Calculated properties

| formula | symmetry | method | result |
|---|---|---|---|
| Al2Au3Ca2 | Cmcm | r2SCAN | first-neighbor distance r(Au–Al) 2.59 Å; first-neighbor distance r(Ca–Au) 3.00 Å |
| Ag3KCs4F12 | I4/mmm | r2SCAN | first-neighbor distance r(Ag–F) 2.03 Å; first-neighbor distance r(K–F) 2.41 Å; first-neighbor distance r(Cs–F) 3.19 Å |
| Sr2Ir3PtGe4 | P-4m2 | r2SCAN | first-neighbor distance r(Ir–Ge) 2.50 Å; first-neighbor distance r(Pt–Ge) 2.54 Å; first-neighbor distance r(Sr–Ir) 3.27 Å |
| Sn2Ti8Te | C2/m | r2SCAN | distance between nearest titanium atoms 2.71 Å; first-neighbor distance r(Ti–Te) 2.76 Å; first-neighbor distance r(Ti–Sn) 2.86 Å |